Calculated properties

GGA-PBE run on orthorhombic Co3 Fe2 Pt3 (space group Pmmm, orthorhombic) finished: density of electronic states g(E) within roughly 0.2 eV on either side of the Fermi level = 0.896 states/eV per atom, DOS spin polarization near E_F = -55.61 %, highest spin magnetic moment among all atomic sites = 3.015 μB
GGA-PBE run on Co3Cu3Sn2 (space group R-3m) finished: density of electronic states g(E) within roughly 0.2 eV on either side of the Fermi level = 1.008 states/eV per atom, DOS spin polarization near E_F = -60.64 %, highest spin magnetic moment among all atomic sites = 1.627 μB
r²SCAN run on cubic Au1 Li2 Sb1 (space group F-43m, cubic) finished: density of electronic states g(E) within roughly 0.2 eV on either side of the Fermi level = 0.047 states/eV per atom
LDA run on trigonal Ge2 Pb1 Sn1 Te5 (space group P3m1, trigonal), +2% equibiaxial strain in (0001) (remark: doubtful) finished: density of electronic states g(E) within roughly 0.2 eV on either side of the Fermi level = 0.494 states/eV per atom